Relaxed structures from a DFT study of interstitial H near the interface of amorphous Al2O3 on amorphous SiO2

They can include metastable forms and reference structures, such as a clean host or a free molecule. Learned potentials proposed many of the starting structures, and made any amorphous part.

A periodic cell (Al104HO296Si70, charge +1), relaxed in HSE06:
471
Lattice="11 11 0 -11 11 0 0 0 24.3453" pbc="T T T"
Al -9.102 9.147 0
Al 5.405 12.046 0.041
Al 2.473 2.838 0.112
Al -5.615 12.052 0.106
Al 2.464 13.831 0.061
O 0.913 13.002 0.236
O 0.906 2.044 0.277
Si -3.994 7.476 0.258
Si 7.038 7.471 0.293
O 3.94 8.917 0.252
O -7.168 8.983 0.252
Si -2.235 5.21 0.414
O 3.02 6.088 0.352
O 4.102 13.165 0.423
Si -2.21 16.223 0.427
O 3.032 17.075 0.36
O -6.886 13.209 0.477
O 2.162 10.584 0.637
Al -5.096 15.854 0.618
Al 5.867 15.872 0.599
O -8.762 10.766 0.791
Al -0.524 13.891 0.815
Al -0.528 2.904 0.872
Al 0.47 11.374 0.868
Al -10.482 11.463 1.04
O -3.474 4.421 1.148
O -5.041 6.591 1.183
O 5.981 6.582 1.204
Al -1.186 7.763 1.153
O -2.946 8.342 1.206
O -3.437 15.403 1.166
Al -1.169 18.783 1.214
O 8.066 8.342 1.252
O -1.349 12.415 1.258
O -1.261 1.383 1.382
Al 3.689 10.235 1.521
O -1.541 6.063 1.645
O 1.792 8.114 1.556
Al -7.291 10.203 1.606
O 1.744 19.21 1.554
O -5.872 11.247 1.728
O 5.138 11.241 1.669
O 2.553 14.481 1.731
O -1.541 17.084 1.661
O 2.53 3.481 1.796
Al 2.352 6.455 1.898
Al 2.324 17.532 1.851
Al 4.134 13.895 2.12
O -5.643 15.129 2.112
O 5.331 15.126 2.08
Al -6.871 13.921 2.176
O -0.177 3.603 2.444
O -0.159 14.569 2.399
O -0.504 8.466 2.561
O 0.475 10.871 2.601
Al -2.482 12.267 2.579
O -0.521 19.542 2.608
Al 8.549 12.268 2.668
O 1.142 5.591 2.848
Al -3.581 9.109 2.795
Al 1.198 9.23 2.837
O 7.515 10.842 2.812
O -10.481 10.94 2.755
O -3.506 10.852 2.772
O 1.155 16.582 2.782
Al -5.659 6.848 2.908
Al 5.377 6.815 2.941
Al 7.431 9.086 2.851
O 7.076 13.295 2.94
Al 1.203 20.272 2.915
Al -3.956 4.166 2.97
Al -0.778 5.196 3.014
O -5.182 8.499 2.955
O 5.836 8.466 3.001
O -3.926 13.286 3.046
Al -3.924 15.142 3.005
Al -0.718 16.186 2.958
O 3.003 9.941 3.107
Al 1.484 14.713 3.104
Al 1.473 3.77 3.175
O 3.616 6.569 3.22
O -7.971 9.922 3.198
Al 5.933 11.876 3.193
O 3.581 17.601 3.194
Al -5.086 11.878 3.253
O 4.404 12.996 3.621
O -2.362 4.458 3.72
O -6.658 12.982 3.652
O -2.294 15.43 3.69
O -4.749 5.653 3.894
O 1.601 13.026 3.889
O -4.708 16.627 3.946
Al 0.262 11.923 3.996
O -1.474 12.36 4.032
Al 0.188 0.978 4.142
O 1.452 2.175 4.136
O -2.591 8.394 4.054
O -2.596 19.358 4.103
O 9.476 12.427 4.158
Al -0.801 7.967 4.291
O -0.797 17.236 4.348
Al -0.799 18.968 4.335
O 2.766 4.15 4.381
O -0.796 6.227 4.441
O 2.674 15.112 4.381
O 0.974 8.561 4.476
O 0.949 19.57 4.524
Al 3.797 10.322 4.612
O 5.492 10.791 4.575
Al -7.17 10.365 4.688
O -5.465 10.858 4.687
Al 2.983 16.789 4.717
Al 3.032 5.815 4.783
Al 3.091 13.387 4.948
Al -7.927 13.417 5.011
Al -1.877 16.16 5.346
Al -1.877 5.109 5.421
O 0.214 10.914 5.501
Al -1.646 13.316 5.508
O -0.158 14.2 5.492
O 3.558 8.838 5.567
O -7.476 8.89 5.636
O -10.775 10.889 5.576
O -8.042 11.599 5.624
O 2.961 11.562 5.569
Al -2.043 2.321 5.664
O -0.645 3.506 5.655
Al -4.866 5.996 5.715
Al -3.223 8.196 5.701
O 7.126 12.533 5.719
Al 7.929 8.146 5.807
H 6.514 13.264 5.804
O 4.356 16.615 5.755
Al -4.814 16.952 5.766
O 4.372 5.784 5.874
O -3.08 6.404 5.928
Al 1.881 8.359 5.935
Al 6.578 10.887 5.988
O -3.022 17.345 6.006
Al 1.855 19.376 5.974
O 1.945 6.613 6.124
O -4.994 7.78 6.052
O -3.045 9.984 6.102
O 8.031 9.952 6.118
O -2.644 14.636 6.088
O 1.981 17.629 6.078
O -2.965 3.779 6.233
O 6.129 7.763 6.185
O -1.095 8.411 6.157
Al -4.496 11.022 6.223
O -1.146 19.27 6.217
Al -1.329 10.396 6.468
Al 9.721 10.379 6.534
Al 1.587 11.176 6.587
O -4.43 12.662 6.587
Al -9.398 11.177 6.651
O 3.543 13.978 6.656
O -7.605 14.065 6.702
O -0.701 16.443 6.736
Al 4.75 8.611 6.831
O -1.568 12.169 6.828
Al -6.299 8.588 6.889
O 9.463 12.165 6.882
O -0.977 5.57 7.038
O -4.949 15.579 6.998
Al -0.05 14.878 7.065
O 5.606 10.125 7.183
Al -3.927 14.17 7.163
Al -0.318 3.976 7.304
Al 4.305 4.564 7.294
O -4.997 5.01 7.305
O 1.717 9.533 7.329
O -5.37 10.002 7.296
Al 4.272 15.618 7.283
O -9.3 9.53 7.391
Al -0.945 7.227 7.5
Al -1.181 17.881 7.633
O 1.337 4.256 7.744
O 1.249 12.451 7.727
O 1.531 15.234 7.674
O 1.228 1.474 7.755
Al -3.543 4.238 7.778
Al 1.806 5.94 7.837
Al 1.783 16.958 7.753
O -0.913 10.368 8.215
Al 2.404 2.869 8.274
O 10.166 10.408 8.274
Al 2.495 13.823 8.256
O 3.454 16.934 8.318
Al -0.506 1.253 8.4
O 3.474 5.822 8.366
O 0.568 7.114 8.444
Al -0.515 12.259 8.376
O -0.898 14.067 8.41
O -6.993 8.76 8.54
O 4.049 8.81 8.472
O 0.459 17.942 8.466
O -1.092 2.989 8.587
O -2.161 7.886 8.625
O -2.223 19.113 8.553
O -2.295 16.684 8.736
Al 5.737 9.669 8.946
Al -8.552 9.407 9.046
Al 2.465 9.406 8.99
Al -5.272 9.541 9.027
O 7.068 14.012 9.015
O -3.683 14.303 8.956
O -6.791 14.579 8.989
O 4.115 14.652 8.958
O -2.742 5.15 9.062
O 7.338 10.486 9.229
Al -2.058 9.564 9.293
Al 8.908 9.704 9.267
Al -2.055 15.031 9.345
Al -3.294 6.781 9.434
O -3.654 10.261 9.396
Al -3.252 17.989 9.408
O -4.768 7.822 9.581
O 6.251 7.96 9.601
O 5.07 11.197 9.646
O -5.9 11.059 9.751
Al -5.214 14.623 9.849
Al -2.244 3.402 9.941
O 2.472 10.877 9.944
Al 5.619 14.608 9.876
O 1.83 2.77 9.973
O -8.53 10.892 9.986
O 1.917 13.724 9.954
Al 3.656 16.41 10.11
O -0.092 0.961 10.239
Al 3.641 5.298 10.178
O 1.674 5.495 10.193
O -0.148 11.971 10.187
Al 0.689 17.871 10.244
Al 0.691 6.96 10.253
O 1.917 8.273 10.31
O 1.754 16.447 10.253
O 1.878 19.232 10.319
Al 6.689 11.785 10.356
O -5.437 16.269 10.394
O 5.551 16.275 10.4
Al -4.31 11.574 10.556
O 8.428 12.517 10.615
Al 1.601 12.225 10.812
O -1.43 9.802 10.875
O 9.298 9.999 10.919
O -2.686 12.15 10.929
Al -9.37 12.268 10.873
O -1.297 15.119 10.899
O -0.903 4.028 11.028
O 3.986 6.875 11.087
Al -6.958 10.833 11.137
Al 4.079 10.86 11.062
O -5.062 13.385 11.119
O -3.236 17.684 11.127
O 3.992 17.917 11.109
O -0.706 18.269 11.134
O -3.244 6.751 11.18
Al -5.161 6.971 11.227
Al 5.838 6.964 11.174
O -0.703 7.217 11.193
Si -1.322 11.355 11.223
Si 9.637 11.52 11.192
O 5.88 13.417 11.16
Al 1.289 3.998 11.268
Al 1.595 14.927 11.33
Si 2.964 8.018 11.608
Si 2.909 19.004 11.639
O 3.192 4.167 11.688
O 3.417 15.147 11.666
O 3.762 9.346 11.824
O 5.979 10.957 11.822
O -3.149 3.827 11.941
O -7.356 9.349 11.921
O -5.204 10.911 11.991
O 3.152 12.001 12.033
O -7.892 12.015 12.079
Si -1.947 18.024 12.121
Si -1.976 7.105 12.165
O 0.987 13.324 12.208
O 0.904 2.322 12.285
O -3.44 14.984 12.341
Si -1.85 15.245 12.408
Si -1.612 4.323 12.475
Si 6.57 14.004 12.548
Si -4.603 13.951 12.627
O 0.822 4.993 12.67
O 2.01 7.401 12.737
O 6.002 7.807 12.697
O -0.778 11.587 12.725
O 9.943 11.766 12.743
O 1.003 15.875 12.689
O -5.007 7.773 12.791
O 1.984 18.351 12.765
O -1.683 16.718 13.024
O -1.799 5.779 13.079
O -2.415 19.194 13.115
O -2.45 8.264 13.174
Si 3.882 15.086 13.242
Si 3.626 4.024 13.265
Si -0.181 12.977 13.319
O -5.771 14.844 13.291
O 5.521 15.01 13.259
Si -0.257 2.014 13.409
Si 6.222 11.257 13.397
O 6.986 12.721 13.44
O -1.252 14.148 13.397
O -4.176 12.69 13.549
O -1.224 3.28 13.608
Si 1.633 6.033 13.572
Si -4.936 11.247 13.552
Si 1.738 16.953 13.594
Si 7.079 8.396 13.724
Si -7.784 12.123 13.723
Si 3.366 12.142 13.659
Si -3.955 8.409 13.827
O 3.041 5.326 14.036
O 6.972 10.01 14.042
O -7.944 13.7 14.031
O 3.348 13.73 13.964
O 3.229 16.357 14.001
O 4.782 11.502 14.074
O -4.148 10.008 14.169
O -6.378 11.519 14.224
O -8.896 11.196 14.418
O 2.263 11.277 14.438
O 0.695 6.519 14.765
O 0.231 12.733 14.849
O 0.824 17.366 14.831
O 0.101 1.647 14.921
O 6.942 7.64 15.141
O -4.012 7.701 15.277
Si -9.945 11.546 15.603
Si 1.169 11.646 15.577
O 0.36 10.366 16.091
O 0.249 21.265 16.091
Si 0.037 6.519 16.222
Si 0.063 17.449 16.232
O -1.169 5.446 16.392
O -1.11 16.346 16.41
O -0.537 7.993 16.544
O -0.606 18.904 16.463
Si 6.87 7.749 16.741
O -9.175 12.185 16.84
O 1.935 12.321 16.802
Si -4.125 7.798 16.884
O 7.12 9.339 17.087
O 1.211 6.156 17.249
Si -0.309 20.281 17.243
O 5.453 7.178 17.261
O -5.584 7.267 17.332
O -3.829 9.36 17.334
Si -0.184 9.39 17.262
O 1.174 17.21 17.36
O -3.136 17.667 17.409
O -3.185 6.66 17.541
O -2.815 12.144 17.544
O 8.127 12.136 17.532
O 1.729 3.614 17.712
Si -2.127 5.465 17.71
Si -2.13 16.445 17.674
O 1.691 14.67 17.843
O -2.805 14.956 17.845
O -2.773 3.954 17.893
O 3.237 8.166 17.895
Si 7.917 10.51 17.913
O -7.806 8.265 17.952
O 9.414 9.93 17.971
O -1.455 10.005 18.016
Si -2.956 10.557 18.057
Si 1.925 2.088 18.152
Si 1.923 5.124 18.238
O 3.486 5.542 18.241
Si 1.915 13.123 18.182
Si 4.262 6.974 18.297
Si -6.784 7.068 18.364
O 0.881 9.176 18.442
Si 1.876 16.185 18.364
O 3.435 16.631 18.354
O 0.72 20.031 18.445
Si -2.956 13.482 18.517
Si 8.101 13.455 18.545
O -7.611 12.878 18.805
O -1.196 5.99 18.936
O 3.337 12.947 18.93
Si -8.8 8.941 19.025
Si 2.361 8.96 18.982
O -1.288 16.954 18.966
O 0.812 12.434 19.18
O -4.427 13.245 19.179
O 0.867 1.556 19.282
O 3.053 10.374 19.263
O 7.081 10.592 19.296
O -8.312 10.417 19.381
O 6.727 13.219 19.398
O -3.589 10.757 19.548
O -1.726 2.377 19.679
O 1.183 5.188 19.685
O -1.894 13.43 19.768
O 1.095 16.245 19.79
O 4.72 7.127 19.86
O -6.31 7.239 19.915
Si -7.56 11.715 19.933
Si 3.441 11.739 20.003
Si -4.576 11.921 20.118
Si -0.268 5.682 20.225
O -6.053 11.323 20.188
Si 6.474 11.807 20.174
O 2.37 8.06 20.328
Si -0.384 16.703 20.283
O 2.271 19.009 20.344
O 4.928 11.65 20.527
Si 0.82 12.266 20.81
Si 0.964 1.333 20.899
O -1.181 4.632 21.021
Si -1.34 3.063 21.105
Si -7.385 7.514 21.11
Si 3.682 7.462 21.072
O -1.281 15.652 21.115
O 2.379 12.022 21.215
O -8.434 12.255 21.217
Si -1.335 14.066 21.161
O 0.013 6.796 21.325
O -0.184 17.889 21.329
O -0.095 11.105 21.442
O 0.201 13.619 21.409
O 0.112 2.516 21.579
O -10.692 11.011 21.56
O 7.18 11.677 21.596
O -4.294 12.362 21.618
O 3.36 6.211 22.017
O 4.336 8.643 21.965
O -6.785 8.732 21.984
O 3.348 17.233 22.025
O -1.14 8.886 22.106
O -2.495 2.805 22.2
O -1.138 20.039 22.256
O -2.22 13.619 22.431
Si -0.023 7.8 22.563
Si -0.969 10.393 22.612
Si -0.07 18.84 22.601
Si 10.344 10.479 22.745
O -2.416 11.052 22.832
Si -3.241 12.431 22.812
Si 7.918 12.427 22.79
O 1.452 8.399 22.86
O 1.432 19.377 22.885
O 2.531 3.992 23.215
O 9.176 11.487 23.15
O 2.52 15 23.181
Si 3.467 5.29 23.347
Si 4.944 9.227 23.305
Si -6.14 9.256 23.333
O -5.922 10.82 23.317
O 5.045 10.798 23.29
Si 3.452 16.301 23.341
O -5.973 15.849 23.531
O 5.011 15.837 23.503
O -4.759 8.434 23.613
O 6.338 8.463 23.628
O -3.097 6.309 23.884
O -3.099 17.297 23.899
O -0.524 7.261 24.006
O -0.568 18.291 24.039
O -0.266 10.31 24.07
O 6.965 12.688 24.058
O -1.209 4.141 24.223
O -4.045 12.713 24.181
O -1.14 15.21 24.228
O 0.084 21.211 24.206
Al 2.113 8.891 24.33

A periodic cell (Al104HO296Si70, net moment 1 μB), relaxed in HSE06:
471
Lattice="11 11 0 -11 11 0 0 0 24.3453" pbc="T T T"
Al 2.371 8.428 0.05
Al 2.369 19.419 0.046
Al 2.5 2.905 0.144
Al -5.641 12 0.121
Al 5.355 12.012 0.14
O 2.876 6.346 0.213
Al 2.494 13.91 0.153
O 2.868 17.334 0.201
Si -3.879 7.417 0.264
Si 7.117 7.424 0.271
O -6.828 8.711 0.349
O 1.04 1.953 0.374
Si -2.114 5.152 0.424
O 4.171 8.726 0.364
O 1.034 12.963 0.379
Si -2.118 16.157 0.426
O -6.921 13.159 0.505
O 4.066 13.159 0.524
O -8.638 10.291 0.614
O 2.353 10.307 0.597
Al -5.013 15.83 0.604
Al 5.988 15.818 0.598
Al -10.14 11.219 0.774
Al 0.847 11.227 0.762
Al -0.488 2.805 0.863
Al -0.496 13.814 0.86
O -3.363 4.355 1.153
O -4.944 6.544 1.181
O 6.055 6.554 1.197
Al -1.159 7.76 1.237
O -1.546 12.526 1.207
O 9.451 12.525 1.211
O -3.365 15.361 1.159
Al -1.151 18.761 1.23
O -2.915 8.304 1.264
O 8.089 8.309 1.268
O -1.451 6.036 1.647
Al -7.17 10.016 1.609
Al 3.81 10.045 1.599
O -1.45 17.038 1.648
O 1.863 8.01 1.7
O -5.862 11.194 1.732
O 5.134 11.201 1.749
O 1.854 18.994 1.693
O 2.636 3.68 1.771
O 2.629 14.703 1.776
Al 2.386 6.333 1.942
Al 2.378 17.314 1.929
O -5.572 15.106 2.089
O 5.432 15.096 2.083
Al -6.83 13.938 2.181
Al 4.159 13.948 2.195
O -0.082 3.543 2.412
O -0.087 14.561 2.404
O -10.381 10.866 2.526
O 0.606 10.866 2.511
O -0.487 8.526 2.605
Al -2.496 12.266 2.586
Al 8.504 12.272 2.592
O -0.482 19.529 2.6
Al -3.591 9.092 2.846
Al 7.414 9.103 2.846
O -3.51 10.837 2.796
O 7.482 10.846 2.802
O 1.192 5.534 2.938
Al -5.573 6.781 2.916
Al 5.434 6.785 2.933
Al 1.245 9.196 2.877
Al 1.258 20.192 2.874
Al -3.872 4.115 3.006
Al -0.681 5.145 2.994
O -5.199 8.464 2.951
O 5.815 8.465 2.98
Al -3.878 15.112 3.01
Al -0.689 16.155 3.006
O 1.191 16.545 2.97
O -3.92 13.271 3.103
O 7.082 13.274 3.124
Al 1.522 3.689 3.193
O 3.688 6.446 3.192
O -7.928 9.867 3.183
O 3.058 9.899 3.173
Al 1.508 14.692 3.204
O 3.682 17.441 3.165
Al -5.079 11.859 3.264
Al 5.924 11.865 3.279
O -6.596 12.979 3.632
O 4.406 12.985 3.644
O -2.242 4.386 3.688
O -2.252 15.393 3.701
Al 0.316 0.869 3.946
O 1.638 2.007 3.915
O -4.639 5.614 3.913
Al 0.317 11.878 3.926
O 1.644 13.007 3.906
O -4.644 16.613 3.937
O -1.399 12.367 3.98
O 9.598 12.353 3.988
O -2.611 8.384 4.095
O 8.4 8.433 4.111
O -0.826 6.258 4.33
Al -0.805 7.986 4.339
O -0.853 17.288 4.326
Al -0.805 19.015 4.341
O 2.775 4.071 4.425
O 2.767 15.075 4.429
O 0.976 8.55 4.513
O 0.967 19.581 4.523
Al -7.141 10.287 4.694
Al 3.847 10.318 4.675
O -5.458 10.835 4.688
O 5.541 10.854 4.728
Al 3.048 5.751 4.78
Al 3.008 16.771 4.753
Al -7.858 13.336 4.989
Al 3.146 13.355 5
Al -1.866 5.181 5.35
Al -1.584 2.375 5.422
O -0.138 3.326 5.446
Al -1.584 13.393 5.413
O -0.136 14.363 5.401
Al -1.874 16.205 5.356
O -10.776 10.9 5.489
O 0.254 10.895 5.453
O -7.439 8.813 5.637
O 3.558 8.829 5.593
O -8.027 11.53 5.602
O 2.988 11.552 5.608
Al -4.786 5.946 5.738
O 4.409 5.719 5.842
Al -3.099 8.204 5.812
Al 7.89 8.224 5.813
O 4.39 16.751 5.785
Al -4.784 16.949 5.766
O -2.651 3.629 6.044
O -3.006 6.373 5.996
Al 1.879 8.334 5.962
O -3.013 17.4 6.012
Al 1.873 19.346 5.972
O 2.012 6.593 6.111
O 6.107 7.764 6.14
O -3.014 10.038 6.103
O -2.614 14.66 6.08
O 1.964 17.603 6.087
O -4.887 7.731 6.155
O -1.156 8.335 6.182
O 7.933 10.041 6.168
Al -4.488 11.022 6.228
O -1.177 19.364 6.207
Al 6.461 11.015 6.296
Al -1.303 10.438 6.431
Al 9.661 10.441 6.478
Al -9.417 11.153 6.605
Al 1.592 11.161 6.593
O -4.422 12.664 6.594
O -0.699 5.477 6.731
O -1.487 12.245 6.73
O -7.493 13.958 6.679
O 3.529 13.984 6.686
O -0.703 16.514 6.727
O 9.481 12.249 6.755
O 6.505 12.645 6.759
Al -6.261 8.513 6.903
Al 4.728 8.539 6.855
Al -0.03 14.955 7.023
O -4.899 15.585 7.008
O 6.06 15.587 6.968
Al -0.046 3.918 7.069
Al -3.886 14.164 7.155
Al 7.105 14.197 7.173
Al 4.305 15.615 7.243
Al 4.347 4.519 7.274
O 1.7 9.518 7.343
O -5.378 9.983 7.269
O -9.316 9.515 7.37
O 5.529 10.021 7.386
Al -1.157 6.902 7.639
Al -1.18 17.941 7.631
O 1.25 1.449 7.722
O 1.531 4.221 7.702
O 1.275 12.475 7.694
O 1.542 15.269 7.664
Al 1.856 5.929 7.81
Al 1.828 16.983 7.812
O -0.87 10.488 8.168
O 9.992 10.506 8.235
Al 2.515 13.862 8.247
Al 2.515 2.799 8.256
Al -0.474 12.318 8.32
H 5.652 12.401 8.342
O 3.532 16.994 8.267
Al -0.514 1.314 8.368
O -0.883 3.111 8.437
O 3.534 5.801 8.354
O -0.861 14.11 8.37
O 0.515 6.965 8.454
O -2.225 8.117 8.507
O 3.958 8.578 8.46
O -6.979 8.758 8.537
O 0.463 17.983 8.469
O -2.285 19.134 8.537
O -2.253 16.687 8.741
O -2.209 5.716 8.773
O 7.353 14.395 8.94
Al 2.458 9.329 8.984
Al -8.547 9.374 9.027
Al -5.268 9.582 9.011
O -3.642 14.296 8.954
O -6.728 14.547 8.959
O 4.115 14.768 8.969
Al 5.618 9.408 9.118
Al -2.045 9.704 9.213
Al 8.779 9.74 9.262
O -3.658 10.365 9.33
O 5.505 12.569 9.291
Al -2.019 15.035 9.335
Al -2.055 4.06 9.396
Al -3.217 6.99 9.429
O 7.117 10.371 9.448
Al -3.228 17.951 9.42
O 6.209 7.767 9.604
O -4.748 7.888 9.631
O -5.912 11.09 9.737
Al 5.735 14.489 9.811
Al -5.177 14.591 9.844
O 2.574 10.856 9.871
O 1.935 13.72 9.93
O 1.954 2.709 9.955
O -8.528 10.844 9.977
Al 3.702 5.304 10.148
Al 3.747 16.357 10.051
O -0.094 0.966 10.18
O 1.758 5.428 10.223
Al 0.714 6.873 10.239
O -0.114 11.991 10.158
O 1.793 16.445 10.152
Al 0.705 17.863 10.248
O 1.921 8.222 10.328
O 1.914 19.2 10.315
Al 6.729 11.912 10.433
O -5.413 16.216 10.428
O 5.61 16.231 10.355
Al -4.301 11.608 10.53
O 8.399 12.307 10.728
O -1.441 9.852 10.815
Al -9.376 12.21 10.822
Al 1.615 12.232 10.792
O 9.424 9.886 10.851
O -2.667 12.202 10.893
O -1.253 15.133 10.884
O -1.42 4.135 11.001
O 4.004 6.855 11.117
O -0.675 7.269 11.125
Al 3.996 10.686 11.098
Al -6.944 10.798 11.126
O -5.054 13.365 11.124
O -3.206 17.681 11.141
O 4.025 17.851 11.1
O -3.19 6.69 11.155
Al -5.12 6.887 11.213
Al 5.865 6.863 11.222
Si -1.311 11.393 11.185
Si 9.671 11.426 11.167
O -0.674 18.237 11.172
Al 1.559 3.914 11.309
O 6.09 13.626 11.314
Al 1.564 14.953 11.27
Si 2.96 18.955 11.621
O 3.35 4.117 11.703
Si 2.93 7.945 11.661
O 5.707 11.1 11.72
O 3.33 15.12 11.739
O -7.295 9.298 11.893
O 3.628 9.29 12.043
O -5.162 10.886 11.957
O 3.022 11.889 12.018
Si -1.907 7.09 12.133
O -7.888 11.949 12.085
Si -1.93 18.032 12.142
O 0.956 2.314 12.194
O 0.95 13.361 12.172
O -3.412 14.965 12.27
Si -1.827 15.261 12.387
Si -1.826 4.345 12.547
O 0.935 4.867 12.649
Si -4.546 13.922 12.621
O 0.876 15.963 12.551
O -0.784 11.6 12.695
O 10.104 11.661 12.699
O -3.407 4.16 12.776
O 1.963 7.296 12.752
O -4.971 7.708 12.775
O 6.008 7.682 12.758
Si 6.443 14.087 12.828
O 2.027 18.342 12.766
O -1.726 16.719 13.049
O -1.584 5.838 13.088
O -2.419 8.27 13.105
O -2.421 19.201 13.133
Si -0.207 1.994 13.319
Si 3.723 3.99 13.302
Si 6.042 11.272 13.345
Si -0.197 12.992 13.292
Si 3.647 14.988 13.341
O -1.263 14.165 13.395
O -5.679 14.806 13.363
O -1.174 3.237 13.49
Si -4.884 11.213 13.516
O -4.104 12.65 13.519
O 5.235 14.875 13.55
Si 1.655 5.923 13.591
O 6.829 12.674 13.551
Si 1.599 16.967 13.552
Si 7.067 8.392 13.727
Si 3.186 12.038 13.652
Si -7.737 12.077 13.718
Si -3.912 8.374 13.778
O 6.856 10.01 13.849
O 3.057 13.608 13.986
O -7.889 13.66 14.017
O 3.105 5.284 14.056
O -4.113 9.97 14.136
O 4.614 11.424 14.063
O 2.965 16.243 14.109
O -6.316 11.496 14.201
O 2.108 11.144 14.438
O -8.824 11.168 14.474
O 0.608 17.438 14.715
O 0.167 1.66 14.841
O 0.729 6.37 14.809
O 0.172 12.732 14.833
O -3.943 7.683 15.242
O 6.983 7.815 15.23
Si -9.906 11.596 15.6
Si 1.062 11.621 15.58
Si 0.002 6.52 16.22
O 0.229 10.388 16.151
Si -0.039 17.523 16.171
O 0.3 21.337 16.171
O -0.629 7.996 16.427
O -1.21 16.43 16.422
O -0.673 18.989 16.443
O -1.188 5.443 16.454
Si -4.135 7.826 16.831
Si 6.847 7.868 16.829
O -9.159 12.328 16.804
O 1.852 12.31 16.783
O -5.604 7.279 17.233
O 1.147 17.269 17.223
O 1.138 6.295 17.331
O 5.39 7.311 17.252
Si -0.314 9.345 17.254
O -3.918 9.407 17.269
O 7.096 9.434 17.296
Si -0.304 20.323 17.269
O -3.218 17.73 17.497
O -3.201 6.729 17.567
O -2.861 12.18 17.568
O 8.162 12.195 17.595
O 1.714 3.753 17.691
O 1.706 14.741 17.662
Si -2.182 16.523 17.723
Si -2.156 5.525 17.759
O -2.804 4.021 17.945
O -7.791 8.317 17.926
O 3.195 8.319 17.928
O -2.831 15.018 17.919
O -1.572 9.967 18.027
O 9.454 9.989 18.035
Si -3.051 10.58 18.038
Si 1.873 2.222 18.122
Si 7.973 10.599 18.064
Si 1.88 13.213 18.097
Si 1.85 16.242 18.224
Si 1.864 5.242 18.286
O 3.422 5.691 18.3
Si -6.782 7.099 18.287
Si 4.214 7.117 18.307
O 3.407 16.686 18.263
O 0.713 9.013 18.44
Si -3.004 13.518 18.547
O 0.71 19.95 18.455
Si 8.017 13.528 18.577
O -7.698 13 18.849
O 3.31 13.002 18.826
O -1.255 6.057 19.003
Si -8.793 8.981 18.995
Si 2.203 8.999 18.996
O -1.289 17.074 18.967
O 0.753 1.702 19.196
O -8.386 10.503 19.239
O 0.76 12.695 19.171
O -4.485 13.28 19.195
O 6.534 13.295 19.22
O 2.643 10.508 19.251
O -3.731 10.759 19.509
O 7.291 10.775 19.536
O 1.111 5.228 19.73
O 1.085 16.263 19.662
O -1.937 2.439 19.835
O -6.279 7.237 19.839
O -1.95 13.434 19.799
O 4.716 7.273 19.857
Si -7.676 11.773 19.905
Si 3.337 11.792 19.901
Si -4.673 11.942 20.112
Si 6.343 11.957 20.135
O -6.173 11.39 20.2
O 4.84 11.418 20.212
Si -0.333 5.733 20.293
Si -0.354 16.749 20.25
O 2.337 8.122 20.353
O 2.354 19.112 20.354
Si 0.801 1.391 20.802
Si 0.804 12.397 20.779
O -1.288 15.7 21.039
O -1.28 4.699 21.088
Si -7.321 7.503 21.058
Si 3.664 7.527 21.07
Si -1.411 3.127 21.217
O -8.616 12.206 21.177
O 2.388 12.236 21.162
Si -1.425 14.13 21.178
O -0.04 0.12 21.303
O -0.021 11.115 21.282
O -0.018 6.829 21.401
O -0.034 17.832 21.375
O 0.075 13.62 21.53
O 0.092 2.619 21.562
O -4.37 12.322 21.621
O 6.642 12.329 21.647
O 3.374 6.205 21.937
O 3.378 17.185 21.925
O -6.677 8.608 22.045
O 4.305 8.633 22.059
O -1.074 8.98 22.113
O -1.081 19.976 22.124
O -2.415 2.807 22.434
O -2.434 13.821 22.396
Si -0.89 10.518 22.525
Si 0.005 7.876 22.614
Si 10.104 10.509 22.55
Si -0.001 18.863 22.605
O -2.325 11.223 22.709
O 8.668 11.208 22.752
Si -3.288 12.506 22.785
Si 7.717 12.501 22.817
O 1.514 8.357 22.928
O 1.507 19.344 22.925
O 2.494 4.073 23.262
Si 3.426 5.373 23.318
Si -5.952 9.147 23.347
O 2.491 15.062 23.256
Si 3.425 16.36 23.309
Si 5.044 9.161 23.359
O -5.892 10.718 23.368
O 5.111 10.731 23.385
O -4.536 8.376 23.532
O 6.456 8.382 23.54
O -6.044 15.921 23.618
O 4.953 15.905 23.614
O -3.006 6.232 23.894
O -3.018 17.236 23.9
O -0.172 10.528 23.952
O -0.532 18.358 24.047
O -0.167 21.51 23.974
O -0.525 7.38 24.058
O -4.119 12.727 24.148
O -1.014 4.162 24.239
O 6.878 12.736 24.174
O -1.029 15.162 24.229
